- H2SO4-assisted hydrolysis of the Si–N bond in the silicon nitride cluster model SiF3-NHSiH3 in aqueous solution, 3 further explicit waters, etchant at 1 mol/L, its parts already together, associative path: ωB97M-V/SMD//B3LYP-D4 (remark: this method missed its lab check) electronic energy of the fourth transition state relative to the separated reactants (Si-O breaks and H transfer) -62.9 kJ/mol